Computed values

## Bi7 Nb3 O18 (space group P1, no. 1)
DFT (r2SCAN) results
m_h* along a: 2.8 m0
m*_h (25° off [011]): 44 m0

## Br8 Ge3 Tl2 (space group C2/m, no. 12)
DFT (r2SCAN) results
r2SCAN band gap before spin-orbit correction: 2.47 eV